Computed values

SnCdS2 (No. 123) | PET-OMat-S (machine-learned potential) | energy of formation: -0.4 eV/atom
beta-Ge3N4(0001) surface (No. 176), 4.6 Å slab | DFT (PBEsol) | mean distance to the nearest neighbour: 1.788 Å | distance between the film's outermost nuclei: 3.850 Å | shortest distance between two atoms: 1.730 Å
SnBaS2, thin (010)-oriented layer, approximately 12 Å thick, with Pb on the outermost Ba sites | HSE06@PBE | calculated smallest direct gap: 2.440 eV
AlLiO2 (No. 92) | DFT (PBEsol) | mean electron mass: 0.46 m_e
B4AlNSb4 (No. 8), neutral Al on the B site (site 3 of 4), 30 atoms per supercell | hybrid DFT (HSE06) | calculated gap between filled and empty levels: 0.165 eV
Pd3NiGe2Si2 (No. 6) | DFT (r2SCAN) (remark: doubtful: it includes the strain energy of another functional's geometry) | energy of mixing from Ni2GeSi and Pd2GeSi in the Pmc21 structure: 20.80 meV/atom
MoSnS2Se2 (No. 156), neutral S on the Mo site (site 1 of 2), 36 atoms per supercell | optB88-vdW | density of states within about 0.4 eV of the Fermi level: 0.301 states/eV per atom
LaPd2Si2 (I4/mmm), under +1.5% of biaxial strain in the (001) plane | WC | density of states within about 0.4 eV of the Fermi level: 0.535 states/eV per atom
Sr2PbO4-type SnCd2O4(010) surface, 10.1 Å slab | PBE+D3 (remark: doubtful: it includes the strain energy of another functional's geometry) | surface energy: 1.1 J/m2
PtCu2 (P21/m) | MEAM (force field) | volume: 13 Å³/atom
InSc2YN4(100) surface (No. 139), 11.6 Å slab | hybrid DFT (HSE06) | electron affinity: 2.3 eV
ordered SnS0.5Se0.5 (No. 11) | DFT (LDA) | volume: 24 Å³/atom
CdHgSSe (R3m) | Stillinger-Weber (force field) | volume: 26 Å³/atom
Ga7As2P2Sb3 (P1) | DFT (PBE) | energy of formation: -0.3 eV/atom
AlGaPSb (No. 160), S at the P position, substituted fraction x = 1/7 | DFT (PBEsol) | calculated gap between filled and empty levels: 0.000 eV
Li, thin (0001)-oriented layer, around 10 Å in thickness | DFT (LDA) | calculated band gap: 0.0 eV
ordered W0.25Mo0.75Se2 (No. 187), Ta at the Mo position (site 2 of 2), substituted fraction x = 1/9 | DFT (LDA) | calculated widest gap near the Fermi level: 0.575 eV | calculated gap between filled and empty levels: 0.000 eV
ordered Sb2Se0.5Te2.5 (No. 10), nanosheet, 2L | DFT (LDA) | calculated band gap: 0.4 eV
IrSbTe(100) surface (No. 29), 9.6 Å slab | DFT (PBE) | electron affinity: 4.6 eV
ordered Cd0.5Hg0.5Te (No. 156) | DFT (r2SCAN) | energy of formation: -0.4 eV/atom
Zn3Si2GeN6 (No. 157), In at the Si position, substituted fraction x = 1/6 | PET-OMat-S (machine-learned potential) | substitution energy: 2.6 eV
PbBrI (No. 160), nanosheet, 1 layer thick | DFT (LDA) (remark: doubtful) | electron affinity: 3.9 eV
AlIn4P2As3(100) surface (No. 5), 18.7 Å slab | PBE0@PBE | electron affinity: 2.9 eV
ScYO3(010) surface (No. 11), 5.6 Å slab | hybrid DFT (HSE06) | calculated smallest direct gap: 4.386 eV